## MgZnSe2 [P-4m2], interstitial B, an ordered alloy
r2SCAN+rVV10 with HSE06 band edges results
remark: a lower state may be missing
ZPL position for hole capture by a center of charge 0: 2.07 eV
Franck–Condon relaxation energy on hole trapping by the 0 charge state: 0.97 eV
300 K emission peak width (FWHM) for capture of a VBM hole by the 0 charge state: 0.55 eV

## clean w-ZnO(10-10), reaction ZnEt* → Zn* + Et* (further dissociation; following ZnEt2 → ZnEt* + Et*; the grafted Zn is bonded to one O of the surface), A = 1.34 nm² per surface cell
HSE06-D3(BJ)//r2SCAN+rVV10 results
remark: not checked against measurements
energy of the products relative to the reactants: 2.24 eV
reaction energy to the product, at the best site found: 1.33 eV

## hydroxylated monoclinic HfO2(-111) surface (2.3 terminal OH/nm², 2.3 bridging OH/nm²), C atom (in C13H17HfO; bonded to 3 C and Hf; one of 2 alike) of the adsorbed product of the step O-H* + Hf(MeCp)2Me(OMe) → O-Hf(MeCp)2(OMe)* + CH4, adsorption density 0.76 nm⁻²
r2SCAN ΔSCF on r2SCAN+rVV10 geometries results
remark: not checked against measurements; the product may have lower forms
core-level C 1s binding-energy shift (relative to C bonded to 3 C and Hf in gaseous Hf(MeCp)2Me(OMe)): -0.07 eV

## α-quartz SiO2(0001) with 9.7 geminal silanols per nm², F-substituted at 9.7 OH sites per nm², one impact of a neutral 50 eV Ar atom, 0° incidence (along the normal), aimed 0.1 Å from the top Si atom, passing an F 1.3 Å above the top at 0.91 Å and an Si at the top at 0.10 Å, slab temperature 0 K
r2SCAN+rVV10 on r2SCAN geometries results
remark: not checked against measurements; one trajectory, not a mean
lasting change in total energy on going from the undisturbed target and free incident particle to the relaxed target plus any departed particles at rest: 7.87 eV

## V_O–H complex near the a-Hf0.5Zr0.5O2/a-SiO2 interface, 0.3 Å deep in a-Hf0.5Zr0.5O2, measured from interface 1
HSE06 results
remark: one site in one model; a metastable level; includes a wider rearrangement of the stack; its depth differs with its charge; this method missed its lab check
ε(0/-1) − E_VBM, a-Hf0.5Zr0.5O2: 3.34 eV

## gaseous P(vinyl)3, name: trivinylphosphine
G0W0@ωB97X-D3(BJ)//ωB97X-D3(BJ) results
vertical ionization energy from occupied level 7 (counted from the HOMO, degenerate levels as one): 13.9 eV
vertical ionization energy from occupied level 8 (counted from the HOMO, degenerate levels as one): 14.1 eV
vertical ionization energy from occupied level 9 (counted from the HOMO, degenerate levels as one): 14.4 eV
vertical ionization energy from occupied level 10 (counted from the HOMO, degenerate levels as one): 15.4 eV
vertical ionization energy from occupied level 11 (counted from the HOMO, degenerate levels as one): 16.0 eV
vertical ionization energy from occupied level 12 (counted from the HOMO, degenerate levels as one): 17.4 eV

## non-crystalline In-Ga oxide of metal composition In:Ga = 3:1, O atom (neighbours In at 2.09 Å (which has 5 O), In at 2.16 Å (6 O), In at 2.21 Å (5 O); 2.58 Å from the defect) at interstitial H (charge -1; as H on metal; nearest metals In at 1.7 Å, In at 2.0 Å, In at 3.0 Å, In at 3.3 Å and In at 3.4 Å)
HSE06 ΔSCF on r2SCAN geometries results
remark: not checked against measurements; a learned potential made the glass; usually not the lowest form at this charge; without the cell's charged background, about 0.2 eV higher per unit of positive charge
oxygen 1s core-level binding energy minus its mean value in the film without defects: -0.24 eV

## the reaction AlH(N(CH3)3)* → Al(N(CH3)3)* + H* on Al-terminated D023-ZrAl3(110)
RPBE//rev-vdW-DF2 results
remark: this method puts whole depositions too far uphill
reaction energy for separately adsorbed reactants and products: -0.07 eV

## In interstitial at the a-SiO2/a-InGaZnO4 interface, structural model 2, 0.6 Å deep in the amorphous SiO2 measured from interface #1, number of O bonds 6 for charge +3 e and 6 for charge +1 e
HSE06 results
remark: one site in one model; one charge is only metastable; includes a wider rearrangement of the stack; not converged with the cell's size; this method missed its lab check; includes rebonding
charge transition level above the a-InGaZnO4 VBM for +2 → +3, at the fixed geometry of the initial charge state: 0.40 eV
reorganisation energy released in charge state +3 after vertical charge transition from +2: 2.63 eV
mass-weighted displacement ΔQ between charge states +3 and +2: 15.5 amu^½ Å

## N dangling bond bonded to three Ga in the HfO2/GaN(0001) interfacial region, 1.2 Å into the GaN from interface 2, the N face, (000-1), of GaN against HfO2, total charge +1, reaction: among the atoms of N-H + H on an anion, a step that breaks N-H and O-H and forms N-H and O-H
HISS results
remark: one path at one site in one model; not checked against measurements
E_IS relative to isolated DB⁰ + H2(g) + h⁺ at the GaN VBM: -4.51 eV
relative energy of the final state (zero = isolated neutral dangling bond + H2 gas + hole at E_V of GaN): -4.51 eV

## the reaction Nb(CH3O)5(g) + 2 SiCl4(g) + 3/2 H2(g) → NbSi2(s) + 5 HCHO(g) + 8 HCl(g)
RPBE//rev-vdW-DF2 results
remark: this method missed its lab check, putting depositions too far uphill
E_elec(products) − E_elec(reactants): 11.98 eV
Gibbs free energy of reaction at 200 °C and 1 bar partial pressure of each gas: 5.22 eV
Gibbs free energy of reaction at 300 °C and 1 bar partial pressure of each gas: 4.02 eV
Gibbs free energy of reaction at 400 °C and 1 bar partial pressure of each gas: 2.82 eV

## an O vacancy near the interface of SiO2 on Si0.75Ge0.25(001) strained to Si, 5.7 Å into the amorphous SiO2 from interface 1, total charge 0, reaction: Si-Si + a free H atom → Si• + H-Si, or a bridge of H
r2SCAN + transition-state theory with a kT/h prefactor results
remark: one path at one site in one model; not checked against measurements
log10 of the ZPE-corrected reverse rate constant in s⁻¹ at 125 °C: -6.2
log10 of the ZPE-corrected reverse rate constant in s⁻¹ at 400 °C: 1.8

## hafnium nitride (HfN) [Fm-3m, No. 225], isolated 2.25 nm thick (100) slab, 10-layer slab
RPBE on rescaled r2SCAN geometries results
remark: not checked against measurements
formation energy per atom relative to the parent bulk crystal at 0 K: 0.082 eV atom⁻¹
excess energy normalized by the nominal surface area at 0 K: 1.27 J/m^2

## CH3CH2CH2CH3 adsorbed on Ir(100)
r2SCAN+rVV10//rev-vdW-DF2 results
remark: the same calculation in rev-vdW-DF2 missed its lab check on binding energies
free energy of adsorption with harmonic vibrational contributions at 200 °C and 10 Pa: 0.37 eV
free energy of adsorption with harmonic vibrational contributions at 300 °C and 10 Pa: 0.61 eV
free energy of adsorption with harmonic vibrational contributions at 400 °C and 10 Pa: 0.84 eV

## HCOOH* → CHOH* + O* on Ru(0001) precovered with 5.9 Cl/nm², in-plane cell area 1.02 nm²
RPBE//rev-vdW-DF2 results
forward barrier E_a,fwd, referenced to the adsorbed reactant: 1.39 eV
coverage-induced shift of the transition-state energy from its clean-surface value, both relative to the gas phase: 0.62 eV

## molybdenum interstitial in amorphous MgSiO3, q = +3 e, Fermi level in mid-gap, arithmetic mean over the global-minimum sites of the cells
r2SCAN results
remark: not checked against measurements; a learned potential made the glass
dissolution energy relative to bulk Mo: 2.95 eV
solution energy with a gas-phase Mo atom as reference: -2.67 eV

## hydroxyl-covered hexagonal La2O3(0001) bearing 10.0 OH groups per square nanometer, surface O atom (bonded to 2 La, and to Ti of the adsorbate; 0.1 Å below the adsorbate-free surface's top heavy atom) beside the adsorbed product of the step O-H* + Ti(NMe2)4 → O-Ti(NMe2)3* + HNMe2, adsorption density 0.83 nm⁻²
HSE06 ΔSCF on r2SCAN+rVV10 geometries results
remark: its lab check passed, but had no case like this; one of several forms of this termination; the surface is metastable, as it has a lower form; the substrate's O line converged slowly; the product may have lower forms; a little less sure, as it converged slowly
ΔBE(O 1s) vs. the substrate peak: 0.83 eV

## cobalt (Co) [P6_3/mmc, No. 194], (40-43) surface plane, miscut from (10-11), no reconstruction, short first interlayer spacing on the terrace, second-lowest-energy step-edge termination (PBEsol), minimum coordination number 6 at Co
PBEsol results
remark: not checked against measurements
γ_surf: 3.0 J/m^2
experiment: Co (phase not stated): mean surface energy = 2.282 J/m² (high temperature, printed temperature unit doubtful)

## SnO2(110) (rutile, fluorinated, F coverage 9.3 nm⁻²), ligand transfer F* + Si(CH3)4 → CH3* + SiF(CH3)3, which hands CH3 to a top Sn atom (originally bonded to 5 O and 1 F), surface area of 1.29 nm² per cell
HSE06-D3(BJ)//r2SCAN+rVV10 results
remark: not checked against measurements; sensitive to the slab's thickness; the product has a lower form
energy change of reaction, separated reactants to products after desorption: 0.67 eV
product desorption energy: 1.49 eV

## charge-compensated Al/Gd co-doped polar orthorhombic HfO2 (Pca2_1) with Al on 6.25% and Gd on 6.25% of cation sites and vacancies on 3.12% of O sites, mechanically free, single SQS configuration Hf28Al2Gd2O62, uniform polarization flip, spacer layers turn polar and polar layers turn into spacers
r2SCAN+rVV10 results
remark: the polar phase is strongly distorted; 4f levels left out
V‡ per cation site: 33.31 Å³
calculated band gap (at the transition state): 4.4 eV

## dissociation of adsorbed CH3CH2OH to adsorbed CH3CH2O and H on Rh(111) with 1.9 preadsorbed acetylacetonate ligands per nm², 1.57 nm² cell, acac: acetylacetonate
rev-vdW-DF2 results
remark: the barrier may be too high, as the path starts above the reactants' lowest state
transition-state O–H bond length for the bond being broken: 1.53 Å
magnitude of the TS imaginary frequency with the slab atoms held fixed: 537 1/cm
total net Bader charge of the adsorbed species in the TS geometry: -0.27 e
zero-point vibrational energy correction to the forward reaction barrier: -0.27 eV

## pristine Ge(100) in the p(2×2) asymmetric-dimer structure, one impact of a neutral 15 eV Ar atom, 0° incidence, aimed 0.1 Å from the midpoint of the widest opening between the uppermost atoms, line of flight 1.88 Å from a Ge atom lying 1.6 Å beneath the top and 0.26 Å from another Ge atom lying 3.0 Å beneath the top, T_slab = 0 K, depths below the topmost host atom (negative above)
r2SCAN molecular dynamics results
remark: one trajectory, not a mean
projectile kinetic energy at 49.8 fs: 1.60 eV
projectile kinetic energy at 67.3 fs: 1.39 eV
projectile kinetic energy at 106.3 fs: 2.76 eV
projectile kinetic energy at 124.3 fs: 2.91 eV
projectile kinetic energy at 142.3 fs: 3.05 eV
projectile kinetic energy at 178.3 fs: 3.12 eV

## amorphous In-Ga oxide (In:Ga = 1:2), In atom (bonded to 5 O; 3.48 Å from the defect) at interstitial H (charge -1; as H on metal; nearest metals Ga at 1.6 Å, Ga at 1.8 Å, Ga at 2.9 Å, Ga at 3.1 Å and In at 3.2 Å)
LAK on r2SCAN geometries results
remark: such values missed their lab check, which had only other elements; a learned potential made the glass; usually not the lowest form at this charge; includes a lasting rearrangement of the glass
¹¹⁵In C_Q: 61 MHz

## ordered Hf0.5Zr0.5O2 [Pc, No. 7], Pt_Hf, polar orthorhombic phase, Hf and Zr in alternate (001) planes, charge +1, spin 1/2, about C1 symmetry, nucleus: Zr with 7 O at 2.01 to 2.38 Å, 2.38 Å from the atom with the most spin
HSE06 results
remark: hardly checked against measurements for such a metal; the isotropic part is numerically unsure by about 3 MHz; the isotropic part lacks core polarization
⁹¹Zr hyperfine interaction tensor eigenvalue closest to zero: 5.67 MHz
zirconium-91 principal hyperfine coupling (intermediate in magnitude): 5.98 MHz
⁹¹Zr principal hyperfine coupling constant of largest magnitude: 6.69 MHz

## CoSi2(111) (Si-terminated)/3C-SiC(111) (Si-terminated) CSL interface with Al in place of Co, solute replacing the most open Co atom, one per 1.10 nm², 9:13 surface-cell coincidence, 13.9° rotation, strain on SiC 1.5% and 1.5%
r2SCAN results
remark: not checked against measurements; an idealized interface, with no sites tried inside the SiC
segregation energy relative to a substitutional site in bulk CoSi2 (negative = favorable segregation): -0.50 eV

## bulk SnO2 (P42/mnm) in which I substitutes for 3.12 mol% of the O (dopant density 1.7×10²¹ cm⁻³), neutral dopant superlattice, lattice fixed at the undoped r2SCAN value, C_s site, without SOC
TASK on r2SCAN geometries results
remark: not checked against measurements; the host is distorted throughout the cell; another form is close in energy, and other methods may prefer it
free-electron count per dopant: 1

## gaseous Re(O)Me, name: methyloxorhenium
G0W0@ωB97X-D3(BJ)//ωB97X-D3(BJ) results
remark: not checked against measurements
vertical ionization energy from occupied level 1 (counted from the HOMO, degenerate levels as one): 7.8 eV
vertical ionization energy from occupied level 2 (counted from the HOMO, degenerate levels as one): 8.6 eV
vertical ionization energy from occupied level 3 (counted from the HOMO, degenerate levels as one): 8.8 eV
vertical ionization energy from occupied level 4 (counted from the HOMO, degenerate levels as one): 9.4 eV
vertical ionization energy from occupied level 5 (counted from the HOMO, degenerate levels as one): 11.3 eV
vertical ionization energy from occupied level 6 (counted from the HOMO, degenerate levels as one): 11.8 eV

## rhombohedral lanthanum aluminate [R-3c, No. 167], vanadium substitutional on aluminum, energetically preferred configuration in each charge state
r2SCAN results
remark: rough, as the host's stress is far from linear; not checked against measurements
defect relaxation volume in charge state +2 at E_F = E_VBM: 2.6 Å³
V_rel (q = +2, E_F = CBM): 0.7 Å³
change in formation energy per unit tensile biaxial strain in the (001) plane for charge state +2 with the Fermi level at the valence band maximum: -49 meV/%
first derivative of the defect formation energy with respect to tensile strain, [100] uniaxial stress, q = +2, Fermi level pinned at the top of the valence band: -11 meV/%

## TiN(111):O (full layer at next-N sites) with H on 1 in 3 O, band of the O-H stretch of hydrogen-bonded OH bonded to three Ti (the lower in wavenumber of 2 such; one mode per cell) at the reacting site after the step O-H* + MoO2Cl2 → O-MoO2Cl* + HCl, in-plane cell area of 0.9 nm²
r2SCAN+rVV10 results
remark: an idealized termination; the product may have lower forms
mean bond length ⟨r⟩ of the stretching bonds: 0.980 Å
longitudinal Cartesian force constant between the bonded atoms: 40.3 eV/Å²
H-bond length d(H···O): 1.84 Å

## hydroxylated monoclinic ZrO2(-111), with 4.5 bridging OH per nm², Ga atom (bonded to 3 C, and to O of the surface) of intact adsorbed GaMe3, coverage 0.75 per nm²
HSE06 ΔSCF on r2SCAN+rVV10 geometries results
remark: not checked against measurements; a bond of the surface opens
XPS shift ΔE_B of Ga 2p3/2 relative to Ga with 3 C neighbours in trimethylgallium vapour: -2.47 eV

## zinc selenide (ZnSe), As_Se, spin-polarized, total moment 0 μB at charge state +1 and 1 μB at charge state 0
HSE06 results
remark: one vibration describes it poorly; from an extrapolated curve; such barriers missed their lab check, and real ones can be far lower
classical thermal barrier for hole capture from the 1D configuration-coordinate model, starting charge state 0: 0.18 eV

## N at the Σ17 [001] (530) STGB in W (bcc), interstitial solute, areal density 3.42 nm⁻²
PBEsol with spin–orbit coupling + Landauer transport results
remark: the same calculation in r2SCAN missed its lab check on pure metals' clean boundaries; the solute changed the boundary's structure; the functionals differ widely on the added resistance; may not be converged
solute-induced increase in specific grain boundary resistance: 0.030 fΩ m²
resistance–area product (RA): 1.65 fΩ m²
mean probability of electron backscattering at the interface: 56.4 %
areal Landauer conductance: 0.3411 ×10¹⁵ S/m²